{"formula": "YAl3N4", "sg": "Cm", "case": "Re on Al's site, an ordered alloy, on the 2a site with 4 N neighbours at a mean 1.96 Å, in the growth that favours it most, with chemical potentials relative to the elements of 0 eV for Re and -2.23 eV for Al", "xc": "r2SCAN with HSE06 band edges", "remark": "the host itself is unstable; the chemical potentials are unsure; not checked against measurements", "defect formation energy with E_F halfway between the VBM and CBM [eV]": 2.18}
{"formula": "ordered Hf0.5Zr0.5O2", "sg": "P-1, no. 2", "case": "Li-for-Hf substitution (LiHf), ordered alloy, elemental reference states for all atomic chemical potentials", "xc": "HSE", "remark": "a hybrid suits this metal reservoir poorly; not checked against measurements", "defect formation energy with E_F halfway between the VBM and CBM [eV]": 7.53, "q minimizing the formation energy E_f(q) at E_F = E_g/2 above the VBM [e]": -3, "formation energy (charge +1, Fermi level at VBM) [eV]": 9.14, "formation energy (charge 0, Fermi level at VBM) [eV]": 10.69, "formation energy (charge -1, Fermi level at VBM) [eV]": 12.28, "formation energy (charge -3, Fermi level at VBM) [eV]": 15.71}
{"formula": "Al7BN8", "sg": "Cm, no. 8", "case": "Co-for-B substitution (CoB), ordered alloy, elemental reference states for all atomic chemical potentials", "xc": "r2SCAN with HSE06 band edges", "remark": "not checked against measurements", "defect formation energy with E_F halfway between the VBM and CBM [eV]": 1.21, "q minimizing the formation energy E_f(q) at E_F = E_g/2 above the VBM [e]": -1}
{"formula": "Ge4Se3S", "sg": "P-1", "case": "Ca on Ge's site, an ordered alloy, on the 2i site with 1 S + 2 Se neighbours at a mean 2.53 Å, with the pure elements as reservoirs", "xc": "rev-vdW-DF2 with HSE06 band edges", "remark": "not converged with the cell's size; not checked against measurements", "defect formation energy with E_F halfway between the VBM and CBM [eV]": -3.09, "q minimizing the formation energy E_f(q) at E_F = E_g/2 above the VBM [e]": 0.00}
{"formula": "Zn4SeS3", "sg": "P-43m", "case": "Al on Zn's site, an ordered alloy, with the pure elements as reservoirs", "xc": "rev-vdW-DF2 with HSE06 band edges", "remark": "not checked against measurements", "defect formation energy with E_F halfway between the VBM and CBM [eV]": -0.59, "q minimizing the formation energy E_f(q) at E_F = E_g/2 above the VBM [e]": 1}
{"formula": "ordered Ga0.25Al0.75P", "sg": "P-43m, no. 215", "case": "Si-for-Ga substitution (SiGa), ordered alloy, elemental reference states for all atomic chemical potentials", "xc": "HSE", "remark": "not checked against measurements", "defect formation energy with E_F halfway between the VBM and CBM [eV]": 0.66, "q minimizing the formation energy E_f(q) at E_F = E_g/2 above the VBM [e]": 1, "formation energy (charge +1, Fermi level at VBM) [eV]": -0.49}
{"formula": "Ga7AlAs8", "sg": "F-43m", "case": "Cd on Ga's site, an ordered alloy, on the 24g site with 4 As neighbours at a mean 2.46 Å, with the pure elements as reservoirs", "xc": "r2SCAN with HSE06 band edges", "remark": "not checked against measurements", "defect formation energy with E_F halfway between the VBM and CBM [eV]": 0.87, "q minimizing the formation energy E_f(q) at E_F = E_g/2 above the VBM [e]": -1}
{"formula": "Si2CN4 (silicon carbodiimide nitride)", "sg": "Aea2, no. 41", "case": "Ti-for-C substitution (TiC), using elemental reference phases for the atomic chemical potentials", "xc": "HSE", "remark": "a hybrid suits this metal reservoir poorly; not checked against measurements", "defect formation energy with E_F halfway between the VBM and CBM [eV]": -0.04, "q minimizing the formation energy E_f(q) at E_F = E_g/2 above the VBM [e]": 0.00, "formation energy (charge +2, Fermi level at VBM) [eV]": -1.65, "formation energy (charge +1, Fermi level at VBM) [eV]": -1.54, "formation energy (charge 0, Fermi level at VBM) [eV]": -0.04, "formation energy (charge -2, Fermi level at VBM) [eV]": 8.56}
{"formula": "rock-salt lead(II) sulfide", "case": "F-for-S substitution (FS), using elemental reference phases for the atomic chemical potentials", "xc": "r2SCAN+rVV10 with HSE06 band edges", "remark": "not checked against measurements", "defect formation energy with E_F halfway between the VBM and CBM [eV]": -2.05, "q minimizing the formation energy E_f(q) at E_F = E_g/2 above the VBM [e]": 1}
{"formula": "ordered Mg0.5Zn0.5Se", "sg": "P-4m2, no. 115", "case": "Bi-for-Zn substitution (BiZn), ordered alloy, elemental reference states for all atomic chemical potentials", "xc": "r2SCAN+rVV10 with HSE06 band edges", "remark": "not checked against measurements", "defect formation energy with E_F halfway between the VBM and CBM [eV]": 1.94, "q minimizing the formation energy E_f(q) at E_F = E_g/2 above the VBM [e]": 1}
{"formula": "ordered Ga0.75Al0.25P", "sg": "P-43m, no. 215", "case": "Be-for-Ga substitution (BeGa), ordered alloy, elemental reference states for all atomic chemical potentials", "xc": "HSE", "remark": "not checked against measurements", "defect formation energy with E_F halfway between the VBM and CBM [eV]": 0.33, "q minimizing the formation energy E_f(q) at E_F = E_g/2 above the VBM [e]": -1, "formation energy (charge -1, Fermi level at VBM) [eV]": 1.47}
{"formula": "rhombohedral bismuth telluride", "case": "Ar interstitial defect (Ar_i), using elemental reference phases for the atomic chemical potentials", "xc": "HSE", "remark": "a lower state may be missing; not checked against measurements", "defect formation energy with E_F halfway between the VBM and CBM [eV]": 2.16, "q minimizing the formation energy E_f(q) at E_F = E_g/2 above the VBM [e]": 0.00, "formation energy (charge +2, Fermi level at VBM) [eV]": 2.00, "formation energy (charge 0, Fermi level at VBM) [eV]": 2.16}
{"formula": "ordered In0.75Al0.25As", "sg": "P-43m, no. 215", "case": "Gd-for-Al substitution (GdAl), ordered alloy, elemental reference states for all atomic chemical potentials", "xc": "rev-vdW-DF2 with HSE06 band edges", "remark": "the guest's 4f shell is frozen; not checked against measurements", "defect formation energy with E_F halfway between the VBM and CBM [eV]": -0.18, "q minimizing the formation energy E_f(q) at E_F = E_g/2 above the VBM [e]": 0.00}
{"formula": "cubic boron phosphide", "case": "Nb-for-B substitution (NbB), using elemental reference phases for the atomic chemical potentials", "xc": "r2SCAN with HSE06 band edges", "remark": "not converged with the cell's size; not checked against measurements", "defect formation energy with E_F halfway between the VBM and CBM [eV]": 5.28, "q minimizing the formation energy E_f(q) at E_F = E_g/2 above the VBM [e]": 0.00}
{"formula": "BiSbTe3", "sg": "P2/m, no. 10", "case": "Pt-for-Bi substitution (PtBi), ordered alloy, elemental reference states for all atomic chemical potentials", "xc": "r2SCAN+rVV10 with HSE06 band edges", "remark": "an unsure finite-size correction; not checked against measurements", "defect formation energy with E_F halfway between the VBM and CBM [eV]": 0.77, "q minimizing the formation energy E_f(q) at E_F = E_g/2 above the VBM [e]": 1}
{"formula": "rutile magnesium fluoride", "case": "vanadium-for-Mg substitution, using elemental reference phases for the atomic chemical potentials", "xc": "HSE", "remark": "a hybrid suits this metal reservoir poorly; not checked against measurements", "defect formation energy with E_F halfway between the VBM and CBM [eV]": 1.09, "q minimizing the formation energy E_f(q) at E_F = E_g/2 above the VBM [e]": 1, "formation energy (charge +2, Fermi level at VBM) [eV]": -5.68, "formation energy (charge +1, Fermi level at VBM) [eV]": -3.64, "formation energy (charge 0, Fermi level at VBM) [eV]": 1.39}